Within HISS, tetragonal PtCu2Al (No. 123) is found to have a calculated band gap of 0.0 eV.